Compound & System & Method & Remark & Distance from the attacked B to the leaving N [Å] & Distance from the attacked B to the molecule's attacking H [Å] & Distance from the molecule's attacking H to the transferred H [Å] & Distance from the leaving N to the transferred H [Å] \\
\hline
amorphous sp²-bonded BN & reaction B-N + H2 → B-H + H-N of one molecule with one B-N bond, at one 1.45 Å bond picked as typical, with the attacked B bonded to 3 N, and the leaving N to 3 B at angles of 116° and 130° to the bond, with the molecule beside it, before it reacts & r²SCAN+rVV10 & the glass is a bond-switching model & 1.47 & 1.76 & 0.75 & 2.20 \\